First-principles data

Q: What does HSE06-D3(BJ)//r2SCAN+rVV10 give for the etch step Br(g) → Br (on its neighbour Si), with the surface's Si-Si parted (the first reaction of Br• near the Si-Si dimer bond of (*Si)2(*SiF)SiF) on Si(100)(2×1)-F, one F atop each dimer atom (surface unit cell of 1.18 nm²) (remark: not checked against measurements; the path was followed in a higher electronic state; without the halogen atom's spin-orbit coupling)?
A: The reaction energy (from the separated reactants to the product) is -1.24 eV.

Task: estimate the RPBE//r2SCAN+rVV10 result for the reaction O-H* + Ta(NMe2)5 → O-Ta(NMe2)4* + HNMe2 (first ligand exchange) on hydroxylated monoclinic ZrO2(-111), with 4.5 bridging OH per nm² (1.33 nm² cell) (remark: not checked against measurements).
Answer: reaction energy (from the separated reactants to the separated products) -0.09 eV, reaction energy (from the separated reactants to the separated products, at the best site found) 0.15 eV, reaction energy (from the separated reactants to the adsorbed products, before desorption) 0.35 eV and desorption energy of the gaseous product -0.44 eV

Q: What does r2SCAN+rVV10//rev-vdW-DF2 give for the reaction Si(CH3)(N(CH3)2)* → SiN(CH3)2* + CH3* on W(110) (remark: not checked against measurements)?
A: The reaction energy (each species adsorbed separately) is -0.34 eV.

Task: estimate the r2SCAN+rVV10 result for the ligand transfer O* + Hhfac → O-H* + hfac*, which hands hfac to a top La atom (originally bonded to 6 O) on hexagonal La2O3(0001) with no adsorbed species (surface unit cell of 1.20 nm²) (remark: not checked against measurements).
Answer: reaction energy (from the separated reactants to the product) -2.35 eV

Q: What does rev-vdW-DF2 on r2SCAN+rVV10 geometries give for the reaction Hf-O + H2 → Hf-H + H-O of one molecule with one Hf-O bond in amorphous HfAl2O5 (at one 1.93 Å bond picked for a low transition state, with the attacked Hf bonded to 7 O, and the leaving O to 2 Hf at an angle of 150° to the bond) (remark: the same calculation in r2SCAN+rVV10 missed its lab check on reaction energies; a learned potential made the glass; the search is unsure in glasses with a metal; the attacked bond doesn't fully break)?
A: The reaction energy (from the free gas and the empty glass, negative if favourable) is 1.24 eV.

Task: estimate the r2SCAN+rVV10 result for the reaction O-Zr(NEtMe)3* + OH → O-Zr(NEtMe)2(OH)* + NEtMe (ligand's substitution by a radical; following O-H* + Zr(NEtMe)4 → O-Zr(NEtMe)3* + HNEtMe; the grafted Zr is bonded to one O and one OH of the surface) on α-cristobalite SiO2(101) with single silanols (one OH per surface Si) at 4.9 per nm² (surface cell area 1.63 nm²) (remark: not checked against measurements).
Answer: reaction energy (from the separated reactants to the separated products) -1.76 eV

Task: estimate the rev-vdW-DF2 result for the surface step SiH2I2* → SiHI2* + H* on the Ni termination of δ-Ni2Si(100) (cell axes b < a < c) covered beforehand with 5.7 CO per nm² (1.05 nm² surface supercell) (remark: not checked against measurements; the layer rearranges into a higher form than its reference, and a lower one may exist; it may split as it lands).
Answer: reaction energy (each species adsorbed separately) -0.29 eV

Task: estimate the HSE06-D3(BJ)//r2SCAN+rVV10 result for the reaction O-H* + O-AlMe2* → (O)2AlMe* + CH4 (later ligand exchange; following O-H* + AlMe3 → O-AlMe2* + CH4; the grafted Al is bonded to one O and one OH of the surface) on hydroxylated monoclinic HfO2(-111), with 2.3 terminal OH and 2.3 bridging OH per nm² (1.31 nm² cell) (remark: not checked against measurements).
Answer: reaction energy (to the separated products) 0.32 eV, reaction energy (to the separated products, at the best site found) 0.14 eV, reaction energy (to the adsorbed products, before desorption) 0.11 eV and desorption energy of the gaseous product 0.21 eV

Q: What does optB88-vdW//rev-vdW-DF2 give for the dissociation of adsorbed CHCHCHCHCCH into adsorbed CHCHCCHCCH and H on Ir(100) (remark: not checked against measurements)?
A: The reaction energy (each species adsorbed separately) is -0.01 eV.

Task: estimate the r2SCAN+rVV10//rev-vdW-DF2 result for the reaction SiH3CH3* → CH3* + SiH3* on Ru/Si-terminated CsCl-type RuSi(110) precovered with 3.1 PF3 per nm² (0.97 nm² surface supercell) (remark: not checked against measurements; it may split as it lands).
Answer: reaction energy (each species adsorbed separately) 0.56 eV

Task: estimate the r2SCAN+rVV10//rev-vdW-DF2 result for HCOOH(ads) → HCO(ads) + OH(ads) on Br-covered Mo(321), initial Br coverage 6.3 atoms nm⁻² (1.11 nm² surface supercell) (remark: not checked against measurements).
Answer: reaction energy (each species adsorbed separately) -1.63 eV

Task: estimate the rev-vdW-DF2 result for the reaction MoH(Cp)* → Mo(Cp)* + H* on Si-terminated Mo5Si3(110) (remark: this method puts whole depositions too far uphill).
Answer: reaction energy (each species adsorbed separately) -0.08 eV